Computed values

Calculations on a substitutional Pt impurity at the Co site (PtCo) in TiCoNiZn (F$\bar{4}$3m) (1/8 substitution) with HSE06 hybrid DFT (remark: doubtful: it includes the strain energy of another functional's geometry) yield a substitution energy E$_{sub}$ of -1.65 eV.

Calculations on a neutral Mo antisite on the Ti site (MoTi) (next to 11 Mo and 3 Ti) in Ti$_{3}$Mo$_{13}$ (Amm2) (supercell size: 32 atoms) with MS1 yield an average DOS within approximately ±0.4 eV of the Fermi level of 0.576 states/eV per atom.

With HSE06 hybrid DFT, we obtain for Nb$_{2}$MoReSe$_{8}$ (Pmm2) an average DOS within approximately ±0.4 eV of the Fermi level of 0.340 states/eV per atom.

Calculations on GaBPAs (R3m) (under -1.2% of biaxial strain in the (0001) plane (on the ordered crystal's own axes)) with DD-r²SCANH yield a theoretical largest spacing between adjacent energy levels near the Fermi level of 1.246 eV and a theoretical E$_{LUMO}$ − E$_{HOMO}$ of 1.246 eV.

Calculations on MgCu$_{5}$Ga$_{2}$ (P4/mmm) with r2SCAN meta-GGA yield an a of 4.168 Å and a c-axis lattice parameter of 5.970 Å.

Calculations on Ti$_{3}$Mo$_{2}$Co (P4/mmm) with EAM (force field) (remark: without LO-TO splitting) yield an ω$_{max}$(Γ) of 260 cm-1.

With AM05, we obtain for Ta$_{3}$V$_{2}$S$_{8}$ (C2/m) a net spin moment of 0.19 Bohr magnetons per atom.

Calculations on NaBH4 (P42/nmc) with DFT (PBEsol) yield a cell volume per atom of 8.9 Å3/atom.

With vdW-DF2, we obtain for a substitutional La impurity at the Sr site (LaSr) in SrCa$_{2}$Zn$_{2}$ (C2/m) (1/5 substitution) an average DOS within approximately ±0.4 eV of the Fermi level of 0.908 states/eV per atom.

With PET-OMat-S (machine-learned potential), we obtain for Cs2ZnSnTe3Se (Cm) a cell volume per atom of 39.1 Å3/atom.

Calculations on the (100) surface plane of InGa$_{2}$Al$_{3}$P$_{6}$ (C2) (slab thickness = 17.6 Å) with r²SCAN+D4 yield a VBM depth below vacuum of 5.80 eV.

With r2SCAN meta-GGA, we obtain for Sn substituting for Te in PtTe2 (P-3m1) (1 in 18) a substitution energy E$_{sub}$ of -0.15 eV.

Calculations on the (11$\bar{2}$0) surface plane of Ga$_{2}$Al$_{3}$As$_{2}$Sb$_{3}$ (R3m) (slab thickness = 4.2 Å) with HSE06 hybrid DFT yield a theoretical minimum direct band gap of 2.182 eV.

With r²SCAN+D3(BJ)-ATM, we obtain for Hf$_{5}$ZrVN$_{7}$ (R3m) (remark: not the ground state; doubtful) an average DOS within approximately ±0.4 eV of the Fermi level of 0.400 states/eV per atom.

Calculations on the (11-20) surface of BaSrMgPd (R3m) (9.1 Å film) with DFT (PBEsol) yield a surface energy γ of 0.50 J/m2.

With PET-OMat-S (machine-learned potential), we obtain for Y$_{3}$Si$_{2}$ (P4/mbm) an isotropic shear modulus μ (Hill approximation) of 41.08 GPa, a Young's modulus (Voigt–Reuss–Hill average) of 103.7 GPa, a single-crystal elastic constant C11 of 133.2 GPa, a single-crystal elastic constant C12 of 40.19 GPa, a single-crystal elastic constant C13 of 53.72 GPa and a single-crystal elastic constant C33 of 96.56 GPa.

With M06-SX, we obtain for Ti$_{2}$SnS$_{4}$Te$_{2}$ (Cm) an average DOS within approximately ±0.4 eV of the Fermi level of 0.156 states/eV per atom.

With PBEsol+DMFT, we obtain for BaSr$_{2}$Fe$_{2}$PbO$_{9}$ (P$\bar{3}$m1) a largest long-lived d-shell local moment in the paramagnetic state of 3.788 μ_B and a largest instantaneous d-shell magnetic moment of 3.945 μ_B.

With DFT (PBEsol), we obtain for the (11$\bar{2}$0) surface plane of PtPdSi$_{4}$ (R$\bar{3}$m) (slab thickness = 8.2 Å) a surface energy γ of 1.03 J/m2.

With r²SCAN+D3(BJ), we obtain for the neutral Al vacancy (VAl) in InAlB$_{2}$N$_{4}$ (Pmm2) (supercell size: 32 atoms) a M$_{tot}$ per cell of 1 μ_B and a largest atomic spin magnetic moment of 0.349 μ_B.

With DFT (PBEsol), we obtain for the neutral Ag vacancy (VAg) (site 1 of 2) in Au$_{12}$Ag$_{3}$Zn (P4/mmm) (supercell size: 32 atoms) an average DOS within approximately ±0.4 eV of the Fermi level of 0.287 states/eV per atom.

Calculations on Nb$_{6}$PtAl (Pm$\bar{3}$) with r²SCAN+rVV10 yield an average DOS within approximately ±0.4 eV of the Fermi level of 1.116 states/eV per atom.

Calculations on the (110) surface of PdCd (P4/mmm) (4.2 Å film) with PET-OMat-S (machine-learned potential) yield a surface energy γ of 0.90 J/m2.

Calculations on the (110) surface plane of MgSc$_{2}$Ni (P4/mmm) (slab thickness = 6.8 Å) with DFT-LDA (remark: doubtful: it includes the strain energy of another functional's geometry) yield a surface energy γ of 1.30 J/m2.

With HSE06 hybrid DFT, we obtain for a (100)-oriented film of FePd$_{2}$Cu (thickness ≈ 8 Å, indexed as {110} in the underlying tetragonal cell, Ni substituted for the outermost Cu) a theoretical bandgap of 0.00 eV.

With DFT (PBEsol), we obtain for BaTa$_{2}$Se$_{2}$S$_{4}$ (Cm) (remark: doubtful: the cell and its end members may not have kept one structure) an energy of mixing ΔE$_{mix}$ (reference states: BaTa$_{2}$S$_{6}$ and BaTa$_{2}$Se$_{6}$, both in space group C2/m) of -10.68 meV/atom.

Calculations on Sn substituting for Ge in alpha-cristobalite GeO2 (P41212) (1 in 8) with r2SCAN meta-GGA yield a substitution energy E$_{sub}$ of 0.97 eV.

With r²SCAN+D3(BJ)-ATM, we obtain for CaCuBi (P$\bar{6}$2m) a formation energy from the elements of -0.52 eV per atom.

With r2SCAN meta-GGA, we obtain for the (001) surface plane of Zn$_{2}$NI (Pnma) (slab thickness = 11.8 Å) an E$_{vac}$ − E$_{CBM}$ of 4.04 eV.

With r2SCAN meta-GGA, we obtain for the (010) surface of SrAgCrTe3 (P21/m) (8.4 Å film) an E$_{vac}$ − E$_{CBM}$ of 4.51 eV.

Calculations on Li8Ba2BiSb3 (Pm) with DFT (PBEsol) (remark: doubtful) yield an electron effective mass of 0.38 mₑ.

Calculations on CaYAuGe (F$\bar{4}$3m) with r2SCAN meta-GGA yield an average DOS within approximately ±0.4 eV of the Fermi level of 0.303 states/eV per atom.